First-principles data

hexagonal gallium mononitride, defect pair of Li incorporated on the Ga sublattice and a vacancy on the N sublattice, charge 0, spin 1/2, about Cs symmetry, nucleus: Ga with 4 N at 1.93 to 1.99 Å, 5.27 Å from the atom with the most spin, mean of 2 alike by r2SCAN on HSE06 geometries (remark: this charge is never the stable one) → CQ(⁶⁹Ga) 14.8 MHz, net spin within the atom's Voronoi cell 0.005 electrons
β-Ga2O3 [C2/m], Li on Ga's site next to Si on Ga's site, charge 0, spin 1/2, on the Ga site with 4 O at a mean 1.84 Å and the Ga site with 4 O at a mean 1.84 Å, about C1 symmetry, nucleus: Ga with 4 O at 1.83 to 1.86 Å, 3.3 Å from the atom with the most spin by HSE06 → CQ(⁶⁹Ga) 16.5 MHz, quadrupole asymmetry parameter 0.67, net spin within the atom's Voronoi cell -0.002 electrons, site-projected net spin of s character (PAW sphere) -0.001 electrons, PAW-sphere p spin population of the atom -0.001 electrons, integrated d spin density inside the atomic PAW sphere 0.001 electrons